Calculated properties

ordered Sc0.8In0.2N (space group R-3m, #166), -1.5% biaxial strain parallel to (0001) | DFT-PBEsol | lattice strain perpendicular to the (0001) planes 0.750 %
orthorhombic MgGeN2 (space group Pna21), -0.75% biaxial strain in the (001) plane | DFT-PBEsol | largest N–ligand distance in the first coordination shell 2.100 angstrom | lattice strain perpendicular to the (001) planes 0.480 %
ordered ZnSe0.5Te0.5 (space group R3m, #160), [0001] axis strained uniaxially by +2% | CHGNet 0.3.0 (machine-learned potential) (remark: without LO-TO splitting) | highest optical phonon frequency at Γ 177 cm^-1
ordered MgS0.5Se0.5 (space group P3m1, #156) | DFT-PBEsol | mean atomic volume 24.3 A^3/atom